Relaxed structures from a DFT study of F at the Σ7 (0001) twist grain boundary in hcp Ru

They can include metastable forms and reference structures, such as a clean host or a free molecule. Learned potentials proposed many of the starting structures, and made any amorphous part.

A slab (FRu252), relaxed in r2SCAN with the first 42 atoms held:
253
Lattice="12.3917 0 0 -6.1959 10.7316 0 0 0 36.44" pbc="T T F"
Ru -0.404 1.616 17.037
Ru 4.999 2.562 17.022
Ru 7.678 3.186 17.038
Ru 5.791 5.193 17.037
Ru -1.197 6.139 17.022
Ru 1.482 6.764 17.038
Ru -0.404 8.771 17.037
Ru 4.999 9.717 17.022
Ru -4.714 10.341 17.038
Ru 4.094 0.047 17.108
Ru 6.776 0.592 17.065
Ru 9.41 1.075 17.054
Ru 2.312 2.092 17.068
Ru 10.29 3.625 17.108
Ru 0.58 4.17 17.065
Ru 3.214 4.652 17.054
Ru 8.508 5.67 17.068
Ru 4.094 7.202 17.108
Ru 6.776 7.747 17.065
Ru -2.982 8.229 17.054
Ru 2.312 9.247 17.068
Ru 2.089 3.521 19.33
Ru 8.285 7.098 19.33
Ru 2.089 10.676 19.33
Ru 5.636 0.456 19.384
Ru 2.968 0.955 19.371
Ru 0.403 1.478 19.4
Ru 10.098 1.994 19.373
Ru 7.394 2.418 19.402
Ru 4.719 3.048 19.416
Ru -0.56 4.034 19.384
Ru 9.164 4.532 19.371
Ru 6.599 5.055 19.4
Ru 3.901 5.571 19.373
Ru 1.198 5.995 19.402
Ru -1.477 6.625 19.416
Ru 5.636 7.611 19.384
Ru 2.968 8.11 19.371
Ru 0.403 8.633 19.4
Ru -2.294 9.148 19.373
Ru -4.998 9.573 19.402
Ru 4.719 10.202 19.416
Ru 8.227 0.056 6.5
Ru 10.882 0.567 6.503
Ru 1.147 1.081 6.503
Ru 3.802 1.591 6.502
Ru 6.459 2.1 6.503
Ru 9.111 2.611 6.502
Ru -0.622 3.122 6.502
Ru 2.031 3.634 6.5
Ru 4.686 4.144 6.503
Ru 7.343 4.658 6.503
Ru -2.394 5.168 6.502
Ru 0.263 5.677 6.503
Ru 2.916 6.188 6.502
Ru 5.574 6.699 6.502
Ru 8.227 7.211 6.5
Ru -1.51 7.721 6.503
Ru 1.147 8.235 6.503
Ru 3.802 8.745 6.502
Ru 6.459 9.254 6.503
Ru -3.28 9.765 6.502
Ru -0.622 10.276 6.502
Ru 4.098 0.057 8.548
Ru 6.752 0.569 8.547
Ru 9.409 1.081 8.546
Ru -0.328 1.591 8.545
Ru 2.328 2.102 8.547
Ru 4.983 2.613 8.544
Ru 7.639 3.124 8.545
Ru -2.098 3.635 8.548
Ru 0.557 4.146 8.547
Ru 3.213 4.658 8.546
Ru 5.868 5.168 8.545
Ru 8.524 5.679 8.547
Ru -1.213 6.19 8.544
Ru 1.443 6.701 8.545
Ru 4.098 7.212 8.548
Ru 6.753 7.723 8.547
Ru -2.983 8.235 8.546
Ru -0.328 8.745 8.545
Ru 2.328 9.256 8.547
Ru 4.983 9.768 8.544
Ru -4.753 10.278 8.545
Ru 8.227 0.058 10.672
Ru 10.882 0.57 10.686
Ru 1.147 1.08 10.684
Ru 3.801 1.59 10.679
Ru 6.457 2.102 10.685
Ru 9.114 2.613 10.68
Ru -0.625 3.125 10.679
Ru 2.031 3.635 10.672
Ru 4.686 4.148 10.686
Ru 7.343 4.657 10.684
Ru -2.395 5.168 10.679
Ru 0.261 5.679 10.685
Ru 2.918 6.19 10.68
Ru 5.571 6.703 10.679
Ru -4.164 7.213 10.672
Ru -1.509 7.725 10.686
Ru 1.147 8.234 10.684
Ru 3.801 8.745 10.679
Ru 6.457 9.256 10.685
Ru -3.278 9.768 10.68
Ru -0.625 10.28 10.679
Ru 4.098 0.059 12.846
Ru 6.754 0.571 12.834
Ru 9.405 1.083 12.837
Ru -0.336 1.594 12.832
Ru 2.328 2.104 12.836
Ru 4.986 2.61 12.83
Ru 7.64 3.134 12.832
Ru -2.098 3.636 12.846
Ru 0.558 4.149 12.835
Ru 3.209 4.66 12.837
Ru 5.86 5.171 12.832
Ru 8.524 5.681 12.836
Ru -1.21 6.188 12.83
Ru 1.444 6.712 12.832
Ru 4.098 7.213 12.846
Ru 6.754 7.726 12.834
Ru -2.987 8.237 12.837
Ru -0.336 8.748 12.832
Ru 2.328 9.258 12.836
Ru 4.986 9.765 12.83
Ru -4.752 10.289 12.832
Ru 8.225 0.057 14.925
Ru 2.029 3.634 14.925
Ru 8.225 7.211 14.925
Ru 10.871 0.56 14.966
Ru 1.135 1.101 14.961
Ru 3.793 1.586 14.961
Ru 6.477 2.104 14.961
Ru 9.117 2.616 14.969
Ru -0.622 3.139 14.962
Ru 4.675 4.137 14.966
Ru 7.331 4.679 14.961
Ru -2.403 5.163 14.961
Ru 0.281 5.681 14.961
Ru 2.921 6.193 14.969
Ru 5.574 6.716 14.962
Ru -1.521 7.714 14.966
Ru 1.135 8.256 14.961
Ru 3.793 8.74 14.961
Ru 6.477 9.258 14.961
Ru -3.275 9.77 14.969
Ru -0.621 10.294 14.962
Ru 1.522 0.432 21.478
Ru 11.256 0.979 21.479
Ru 8.605 1.469 21.477
Ru 5.92 1.98 21.471
Ru 3.271 2.492 21.478
Ru 0.629 3.01 21.47
Ru 10.358 3.517 21.513
Ru 7.718 4.009 21.478
Ru 5.061 4.557 21.476
Ru 2.409 5.047 21.479
Ru -0.275 5.557 21.472
Ru -2.925 6.069 21.478
Ru 6.825 6.587 21.47
Ru 4.162 7.094 21.514
Ru 1.523 7.586 21.477
Ru -1.134 8.134 21.477
Ru -3.787 8.623 21.476
Ru 5.921 9.134 21.472
Ru 3.271 9.647 21.477
Ru 0.628 10.165 21.47
Ru -2.033 10.671 21.516
Ru 5.642 0.448 23.602
Ru 2.986 0.964 23.602
Ru 0.342 1.471 23.606
Ru 10.068 1.985 23.604
Ru 7.41 2.488 23.607
Ru 4.755 3.012 23.609
Ru 2.101 3.516 23.592
Ru -0.554 4.025 23.603
Ru 9.183 4.54 23.603
Ru 6.536 5.048 23.607
Ru 3.873 5.563 23.604
Ru 1.214 6.065 23.606
Ru -1.44 6.588 23.608
Ru -4.094 7.096 23.593
Ru 5.642 7.603 23.602
Ru 2.988 8.118 23.602
Ru 0.34 8.624 23.605
Ru -2.323 9.139 23.604
Ru -4.982 9.643 23.608
Ru 4.755 10.166 23.608
Ru 2.101 10.673 23.592
Ru 1.511 0.451 25.761
Ru 11.247 0.964 25.756
Ru 8.592 1.475 25.759
Ru 5.934 1.984 25.751
Ru 3.282 2.498 25.765
Ru 0.624 3.011 25.765
Ru -2.027 3.518 25.765
Ru 7.706 4.031 25.755
Ru 5.049 4.539 25.752
Ru 2.397 5.051 25.761
Ru -0.257 5.559 25.751
Ru -2.916 6.072 25.76
Ru 6.823 6.587 25.759
Ru 4.167 7.095 25.765
Ru 1.51 7.607 25.754
Ru -1.146 8.117 25.753
Ru -3.8 8.63 25.758
Ru 5.938 9.142 25.751
Ru 3.28 9.651 25.758
Ru 0.626 10.164 25.757
Ru -2.03 10.673 25.768
Ru 5.644 0.454 27.893
Ru 2.992 0.96 27.884
Ru 0.324 1.473 27.885
Ru 10.067 1.986 27.891
Ru 7.408 2.497 27.892
Ru 4.762 3.01 27.909
Ru 2.103 3.526 27.882
Ru -0.556 4.033 27.908
Ru 9.184 4.539 27.891
Ru 6.525 5.052 27.894
Ru 3.873 5.562 27.891
Ru 1.215 6.073 27.894
Ru -1.436 6.581 27.893
Ru -4.093 7.099 27.89
Ru 5.646 7.611 27.891
Ru 2.987 8.119 27.886
Ru 0.332 8.63 27.888
Ru -2.324 9.138 27.892
Ru -4.979 9.647 27.909
Ru 4.759 10.161 27.894
Ru 2.101 10.673 27.884
Ru 1.513 0.468 29.939
Ru 11.214 0.955 29.929
Ru 8.585 1.478 29.937
Ru 5.945 1.983 29.937
Ru 3.27 2.49 29.939
Ru 0.636 3 29.94
Ru 10.348 3.516 29.939
Ru 7.717 4.032 29.936
Ru 5.056 4.558 29.936
Ru 2.402 5.089 29.931
Ru -0.262 5.575 29.938
Ru -2.919 6.081 29.936
Ru 6.818 6.578 29.937
Ru 4.169 7.103 29.939
Ru 1.512 7.607 29.934
Ru -1.14 8.115 29.936
Ru -3.789 8.622 29.939
Ru 5.927 9.134 29.937
Ru 3.283 9.652 29.935
Ru 0.625 10.164 29.936
Ru -2.003 10.652 29.932
F 1.806 1.986 31.583

A slab (FRu252), relaxed in r2SCAN with the first 42 atoms held:
253
Lattice="12.3917 0 0 -6.1959 10.7316 0 0 0 36.44" pbc="T T F"
Ru -0.404 1.616 17.037
Ru 4.999 2.562 17.022
Ru 7.678 3.186 17.038
Ru 5.791 5.193 17.037
Ru -1.197 6.139 17.022
Ru 1.482 6.764 17.038
Ru -0.404 8.771 17.037
Ru 4.999 9.717 17.022
Ru -4.714 10.341 17.038
Ru 4.094 0.047 17.108
Ru 6.776 0.592 17.065
Ru 9.41 1.075 17.054
Ru 2.312 2.092 17.068
Ru 10.29 3.625 17.108
Ru 0.58 4.17 17.065
Ru 3.214 4.652 17.054
Ru 8.508 5.67 17.068
Ru 4.094 7.202 17.108
Ru 6.776 7.747 17.065
Ru -2.982 8.229 17.054
Ru 2.312 9.247 17.068
Ru 2.089 3.521 19.33
Ru 8.285 7.098 19.33
Ru 2.089 10.676 19.33
Ru 5.636 0.456 19.384
Ru 2.968 0.955 19.371
Ru 0.403 1.478 19.4
Ru 10.098 1.994 19.373
Ru 7.394 2.418 19.402
Ru 4.719 3.048 19.416
Ru -0.56 4.034 19.384
Ru 9.164 4.532 19.371
Ru 6.599 5.055 19.4
Ru 3.901 5.571 19.373
Ru 1.198 5.995 19.402
Ru -1.477 6.625 19.416
Ru 5.636 7.611 19.384
Ru 2.968 8.11 19.371
Ru 0.403 8.633 19.4
Ru -2.294 9.148 19.373
Ru -4.998 9.573 19.402
Ru 4.719 10.202 19.416
Ru 8.227 0.058 6.5
Ru 10.881 0.568 6.503
Ru 1.146 1.082 6.503
Ru 3.801 1.592 6.502
Ru 6.459 2.101 6.503
Ru 9.111 2.612 6.501
Ru -0.622 3.123 6.502
Ru 2.031 3.635 6.5
Ru 4.685 4.145 6.503
Ru 7.342 4.659 6.503
Ru -2.395 5.17 6.502
Ru 0.263 5.678 6.503
Ru 2.915 6.189 6.501
Ru 5.574 6.7 6.502
Ru -4.165 7.212 6.5
Ru -1.511 7.722 6.503
Ru 1.146 8.236 6.503
Ru 3.801 8.747 6.502
Ru 6.459 9.255 6.503
Ru -3.281 9.766 6.501
Ru -0.622 10.277 6.502
Ru 4.097 0.059 8.548
Ru 6.752 0.57 8.546
Ru 9.409 1.082 8.546
Ru -0.328 1.592 8.545
Ru 2.328 2.103 8.547
Ru 4.982 2.614 8.544
Ru 7.638 3.125 8.545
Ru -2.099 3.636 8.548
Ru 0.556 4.147 8.546
Ru 3.213 4.659 8.546
Ru 5.867 5.169 8.545
Ru 8.524 5.68 8.547
Ru -1.214 6.191 8.544
Ru 1.442 6.702 8.545
Ru 4.097 7.213 8.548
Ru 6.752 7.725 8.546
Ru -2.983 8.236 8.546
Ru -0.328 8.746 8.545
Ru 2.328 9.257 8.547
Ru 4.982 9.769 8.544
Ru -4.753 10.28 8.545
Ru 8.227 0.059 10.672
Ru 10.882 0.571 10.686
Ru 1.147 1.081 10.684
Ru 3.8 1.591 10.679
Ru 6.457 2.103 10.685
Ru 9.113 2.614 10.68
Ru -0.625 3.126 10.678
Ru 2.031 3.636 10.672
Ru 4.686 4.149 10.686
Ru 7.343 4.658 10.684
Ru -2.396 5.169 10.679
Ru 0.261 5.68 10.685
Ru 2.917 6.191 10.68
Ru 5.571 6.703 10.678
Ru -4.165 7.213 10.672
Ru -1.51 7.726 10.686
Ru 1.147 8.235 10.684
Ru 3.8 8.746 10.679
Ru 6.457 9.257 10.685
Ru -3.279 9.768 10.68
Ru -0.625 10.281 10.678
Ru 4.098 0.06 12.846
Ru 6.754 0.572 12.834
Ru 9.405 1.084 12.836
Ru -0.336 1.595 12.832
Ru 2.328 2.104 12.836
Ru 4.986 2.611 12.83
Ru 7.639 3.135 12.832
Ru -2.098 3.637 12.846
Ru 0.558 4.149 12.835
Ru 3.209 4.661 12.837
Ru 5.86 5.172 12.832
Ru 8.524 5.682 12.836
Ru -1.21 6.188 12.83
Ru 1.443 6.712 12.832
Ru 4.098 7.214 12.846
Ru 6.753 7.726 12.834
Ru -2.987 8.238 12.837
Ru -0.336 8.749 12.832
Ru 2.328 9.259 12.836
Ru 4.986 9.765 12.83
Ru -4.753 10.289 12.832
Ru 8.225 0.057 14.925
Ru 2.029 3.634 14.925
Ru 8.225 7.211 14.925
Ru 10.871 0.56 14.966
Ru 1.135 1.102 14.961
Ru 3.793 1.586 14.961
Ru 6.476 2.104 14.961
Ru 9.117 2.616 14.969
Ru -0.622 3.139 14.961
Ru 4.675 4.137 14.966
Ru 7.331 4.679 14.961
Ru -2.403 5.163 14.961
Ru 0.281 5.682 14.961
Ru 2.921 6.193 14.969
Ru 5.574 6.717 14.962
Ru -1.521 7.714 14.966
Ru 1.135 8.256 14.961
Ru 3.793 8.74 14.961
Ru 6.477 9.259 14.961
Ru -3.275 9.77 14.969
Ru -0.622 10.294 14.961
Ru 1.523 0.432 21.477
Ru 11.258 0.979 21.476
Ru 8.606 1.469 21.477
Ru 5.92 1.98 21.472
Ru 3.273 2.491 21.48
Ru 0.629 3.01 21.47
Ru 10.358 3.516 21.516
Ru 7.719 4.009 21.478
Ru 5.062 4.556 21.476
Ru 2.409 5.046 21.477
Ru -0.274 5.557 21.472
Ru -2.925 6.069 21.477
Ru 6.825 6.587 21.47
Ru 4.163 7.094 21.513
Ru 1.523 7.587 21.48
Ru -1.134 8.133 21.477
Ru -3.786 8.623 21.477
Ru 5.921 9.134 21.472
Ru 3.271 9.646 21.478
Ru 0.629 10.163 21.47
Ru -2.033 10.671 21.514
Ru 5.643 0.447 23.601
Ru 2.989 0.962 23.603
Ru 0.341 1.47 23.608
Ru 10.07 1.984 23.604
Ru 7.41 2.487 23.606
Ru 4.756 3.011 23.608
Ru 2.101 3.519 23.592
Ru -0.551 4.025 23.602
Ru 9.184 4.539 23.603
Ru 6.536 5.047 23.607
Ru 3.874 5.561 23.605
Ru 1.215 6.062 23.606
Ru -1.44 6.588 23.609
Ru -4.094 7.095 23.593
Ru 5.643 7.602 23.602
Ru 2.989 8.117 23.602
Ru 0.341 8.624 23.606
Ru -2.322 9.138 23.605
Ru -4.981 9.641 23.607
Ru 4.756 10.165 23.608
Ru 2.103 10.673 23.592
Ru 1.512 0.454 25.753
Ru 11.249 0.965 25.752
Ru 8.594 1.472 25.759
Ru 5.938 1.984 25.751
Ru 3.281 2.494 25.761
Ru 0.627 3.004 25.765
Ru -2.028 3.518 25.768
Ru 7.708 4.031 25.754
Ru 5.048 4.54 25.752
Ru 2.4 5.05 25.766
Ru -0.259 5.562 25.759
Ru -2.913 6.072 25.758
Ru 6.822 6.585 25.759
Ru 4.166 7.093 25.765
Ru 1.512 7.606 25.757
Ru -1.142 8.114 25.753
Ru -3.798 8.625 25.761
Ru 5.94 9.138 25.753
Ru 3.282 9.649 25.758
Ru 0.627 10.161 25.757
Ru -2.03 10.671 25.765
Ru 5.646 0.451 27.887
Ru 2.988 0.961 27.891
Ru 0.333 1.469 27.909
Ru 10.071 1.982 27.892
Ru 7.414 2.495 27.888
Ru 4.759 3.008 27.895
Ru 2.109 3.512 27.883
Ru -0.558 4.025 27.885
Ru 9.183 4.541 27.891
Ru 6.525 5.05 27.892
Ru 3.878 5.562 27.908
Ru 1.22 6.08 27.886
Ru -1.441 6.585 27.91
Ru -4.091 7.092 27.89
Ru 5.642 7.605 27.892
Ru 2.989 8.118 27.891
Ru 0.332 8.627 27.894
Ru -2.32 9.134 27.891
Ru -4.976 9.652 27.894
Ru 4.761 10.164 27.893
Ru 2.103 10.672 27.885
Ru 1.524 0.441 29.938
Ru 11.241 0.958 29.938
Ru 8.595 1.476 29.936
Ru 5.937 1.985 29.934
Ru 3.311 2.473 29.931
Ru 0.628 3.022 29.941
Ru 10.33 3.507 29.932
Ru 7.704 4.028 29.936
Ru 5.063 4.538 29.938
Ru 2.386 5.046 29.939
Ru -0.248 5.554 29.938
Ru -2.926 6.069 29.939
Ru 6.83 6.585 29.938
Ru 4.171 7.108 29.939
Ru 1.52 7.64 29.931
Ru -1.143 8.13 29.938
Ru -3.803 8.637 29.937
Ru 5.934 9.131 29.935
Ru 3.288 9.656 29.938
Ru 0.626 10.16 29.936
Ru -2.024 10.666 29.939
F 0.926 4.528 31.583

A slab (FRu252), relaxed in r2SCAN with the first 42 atoms held:
253
Lattice="12.3917 0 0 -6.1959 10.7316 0 0 0 36.44" pbc="T T F"
Ru -0.404 1.616 17.037
Ru 4.999 2.562 17.022
Ru 7.678 3.186 17.038
Ru 5.791 5.193 17.037
Ru -1.197 6.139 17.022
Ru 1.482 6.764 17.038
Ru -0.404 8.771 17.037
Ru 4.999 9.717 17.022
Ru -4.714 10.341 17.038
Ru 4.094 0.047 17.108
Ru 6.776 0.592 17.065
Ru 9.41 1.075 17.054
Ru 2.312 2.092 17.068
Ru 10.29 3.625 17.108
Ru 0.58 4.17 17.065
Ru 3.214 4.652 17.054
Ru 8.508 5.67 17.068
Ru 4.094 7.202 17.108
Ru 6.776 7.747 17.065
Ru -2.982 8.229 17.054
Ru 2.312 9.247 17.068
Ru 2.089 3.521 19.33
Ru 8.285 7.098 19.33
Ru 2.089 10.676 19.33
Ru 5.636 0.456 19.384
Ru 2.968 0.955 19.371
Ru 0.403 1.478 19.4
Ru 10.098 1.994 19.373
Ru 7.394 2.418 19.402
Ru 4.719 3.048 19.416
Ru -0.56 4.034 19.384
Ru 9.164 4.532 19.371
Ru 6.599 5.055 19.4
Ru 3.901 5.571 19.373
Ru 1.198 5.995 19.402
Ru -1.477 6.625 19.416
Ru 5.636 7.611 19.384
Ru 2.968 8.11 19.371
Ru 0.403 8.633 19.4
Ru -2.294 9.148 19.373
Ru -4.998 9.573 19.402
Ru 4.719 10.202 19.416
F 10.581 2.111 4.856
Ru 8.202 0.033 6.506
Ru 10.882 0.581 6.502
Ru 1.18 1.068 6.508
Ru 3.811 1.591 6.502
Ru 6.45 2.095 6.502
Ru 9.128 2.603 6.5
Ru -0.633 3.113 6.5
Ru 2.045 3.629 6.5
Ru 4.678 4.144 6.504
Ru 7.339 4.67 6.501
Ru -2.399 5.202 6.508
Ru 0.266 5.687 6.502
Ru 2.922 6.194 6.502
Ru 5.578 6.69 6.502
Ru -4.167 7.217 6.5
Ru -1.509 7.72 6.505
Ru 1.144 8.227 6.503
Ru 3.791 8.735 6.5
Ru 6.468 9.247 6.502
Ru -3.281 9.764 6.503
Ru -0.621 10.276 6.504
Ru 6.753 0.57 8.545
Ru 2.33 2.101 8.546
Ru 4.988 2.612 8.544
Ru 7.636 3.126 8.53
Ru 0.561 4.148 8.531
Ru 3.212 4.655 8.545
Ru 5.871 5.167 8.543
Ru 8.523 5.679 8.546
Ru -1.211 6.189 8.543
Ru 1.441 6.697 8.545
Ru 4.097 7.214 8.547
Ru 6.751 7.726 8.547
Ru -0.328 8.745 8.549
Ru 2.328 9.254 8.546
Ru 4.982 9.763 8.527
Ru -4.754 10.277 8.543
Ru 4.099 0.057 8.552
Ru 9.404 1.076 8.553
Ru -0.32 1.589 8.552
Ru -2.099 3.641 8.555
Ru -2.982 8.235 8.55
Ru 8.228 0.058 10.671
Ru 10.883 0.568 10.68
Ru 1.147 1.08 10.682
Ru 3.801 1.591 10.681
Ru 6.46 2.101 10.688
Ru 9.112 2.614 10.674
Ru -0.622 3.127 10.673
Ru 2.03 3.634 10.675
Ru 4.688 4.148 10.687
Ru 7.345 4.656 10.687
Ru -2.395 5.167 10.678
Ru 0.26 5.676 10.688
Ru 2.918 6.189 10.68
Ru 5.57 6.703 10.679
Ru 8.226 7.212 10.674
Ru -1.509 7.724 10.688
Ru 1.148 8.233 10.685
Ru 3.801 8.746 10.681
Ru 6.456 9.258 10.687
Ru -3.278 9.767 10.682
Ru -0.624 10.28 10.681
Ru 4.099 0.059 12.847
Ru 6.754 0.571 12.835
Ru 9.407 1.084 12.837
Ru -0.338 1.595 12.833
Ru 2.329 2.103 12.836
Ru 4.986 2.61 12.83
Ru 7.64 3.134 12.831
Ru -2.097 3.634 12.847
Ru 0.558 4.148 12.834
Ru 3.209 4.66 12.836
Ru 5.86 5.171 12.832
Ru 8.524 5.681 12.836
Ru -1.21 6.187 12.831
Ru 1.443 6.711 12.832
Ru 4.098 7.213 12.846
Ru 6.754 7.726 12.834
Ru -2.987 8.238 12.837
Ru -0.336 8.748 12.833
Ru 2.328 9.258 12.836
Ru 4.986 9.765 12.829
Ru -4.752 10.288 12.832
Ru 8.224 0.056 14.923
Ru 2.029 3.634 14.926
Ru 8.225 7.211 14.925
Ru 10.871 0.56 14.966
Ru 1.136 1.101 14.959
Ru 3.793 1.586 14.96
Ru 6.477 2.104 14.962
Ru 9.117 2.615 14.969
Ru -0.622 3.139 14.961
Ru 4.675 4.137 14.966
Ru 7.331 4.679 14.961
Ru -2.403 5.164 14.958
Ru 0.28 5.681 14.962
Ru 2.921 6.192 14.968
Ru 5.574 6.716 14.961
Ru -1.521 7.713 14.966
Ru 1.135 8.256 14.961
Ru 3.793 8.74 14.961
Ru 6.476 9.259 14.962
Ru -3.276 9.77 14.969
Ru -0.621 10.294 14.962
Ru 1.523 0.432 21.477
Ru 11.258 0.979 21.477
Ru 8.605 1.469 21.477
Ru 5.921 1.98 21.472
Ru 3.271 2.492 21.478
Ru 0.629 3.01 21.47
Ru 10.359 3.517 21.513
Ru 7.719 4.009 21.477
Ru 5.062 4.557 21.477
Ru 2.409 5.046 21.477
Ru -0.275 5.557 21.472
Ru -2.925 6.069 21.478
Ru 6.825 6.587 21.47
Ru 4.162 7.094 21.513
Ru 1.523 7.586 21.477
Ru -1.134 8.134 21.477
Ru -3.787 8.623 21.477
Ru 5.921 9.134 21.472
Ru 3.271 9.647 21.478
Ru 0.629 10.165 21.47
Ru -2.033 10.672 21.513
Ru 5.642 0.448 23.602
Ru 2.988 0.963 23.602
Ru 0.34 1.47 23.607
Ru 10.069 1.985 23.604
Ru 7.41 2.488 23.607
Ru 4.755 3.012 23.608
Ru 2.102 3.519 23.593
Ru -0.554 4.026 23.602
Ru 9.184 4.54 23.602
Ru 6.536 5.048 23.607
Ru 3.873 5.562 23.604
Ru 1.214 6.065 23.607
Ru -1.441 6.589 23.608
Ru -4.094 7.096 23.593
Ru 5.642 7.603 23.602
Ru 2.988 8.117 23.602
Ru 0.34 8.625 23.607
Ru -2.323 9.139 23.604
Ru -4.982 9.643 23.607
Ru 4.755 10.166 23.608
Ru 2.102 10.673 23.593
Ru 1.511 0.454 25.756
Ru 11.247 0.964 25.755
Ru 8.592 1.474 25.761
Ru 5.937 1.985 25.753
Ru 3.28 2.497 25.76
Ru 0.626 3.009 25.759
Ru -2.03 3.519 25.767
Ru 7.707 4.031 25.756
Ru 5.051 4.541 25.755
Ru 2.396 5.051 25.761
Ru -0.259 5.562 25.753
Ru -2.916 6.074 25.76
Ru 6.822 6.586 25.759
Ru 4.166 7.096 25.767
Ru 1.511 7.608 25.756
Ru -1.145 8.118 25.755
Ru -3.799 8.628 25.761
Ru 5.937 9.139 25.753
Ru 3.28 9.651 25.76
Ru 0.626 10.163 25.759
Ru -2.03 10.673 25.767
Ru 5.644 0.453 27.891
Ru 2.987 0.965 27.89
Ru 0.332 1.476 27.892
Ru 10.068 1.985 27.891
Ru 7.413 2.497 27.892
Ru 4.757 3.008 27.893
Ru 2.102 3.519 27.889
Ru -0.552 4.03 27.891
Ru 9.183 4.542 27.89
Ru 6.528 5.053 27.892
Ru 3.872 5.562 27.891
Ru 1.217 6.074 27.892
Ru -1.438 6.585 27.893
Ru -4.094 7.096 27.889
Ru 5.644 7.607 27.891
Ru 2.987 8.119 27.89
Ru 0.332 8.63 27.892
Ru -2.324 9.139 27.891
Ru -4.979 9.652 27.892
Ru 4.757 10.162 27.893
Ru 2.102 10.674 27.889
Ru 1.513 0.453 29.936
Ru 11.248 0.967 29.936
Ru 8.592 1.479 29.938
Ru 5.935 1.987 29.936
Ru 3.282 2.498 29.937
Ru 0.625 3.009 29.938
Ru -2.03 3.52 29.939
Ru 7.709 4.031 29.936
Ru 5.052 4.545 29.936
Ru 2.396 5.056 29.938
Ru -0.261 5.564 29.936
Ru -2.914 6.075 29.937
Ru 6.821 6.586 29.938
Ru 4.166 7.098 29.939
Ru 1.513 7.608 29.936
Ru -1.144 8.122 29.936
Ru -3.799 8.633 29.938
Ru 5.935 9.141 29.936
Ru 3.282 9.652 29.937
Ru 0.625 10.163 29.938
Ru -2.03 10.675 29.939
